{"compound": "NaBeZn₃P₃", "space_group": "No. 8", "method": "MACE-MPA-0 (machine-learned potential)", "alloy formation enthalpy from the R3̄m parent compounds NaBe₄P₃ and NaZn₄P₃ [meV per atom]": 36.42}
{"compound": "Pt₂Au₂Cu₃(001) surface", "space_group": "No. 2", "system": "t_film = 12.3 Å", "method": "vdW-DF3-opt1", "DOS near EF (about ±0.2 eV) [states/eV per atom]": 0.465}
{"compound": "Ca₂Pd₃Si", "space_group": "No. 166", "system": "Ge_{Si} center, 12.5% Ge substitution", "method": "HISS", "DOS near EF (about ±0.4 eV) [states/eV per atom]": 0.198}
{"compound": "BaBiBO4", "space_group": "C2/m", "system": "neutral Bi vacancy, 42-atom cell, from the pure elements", "method": "r²SCAN", "formation energy E_f [eV]": 5.58}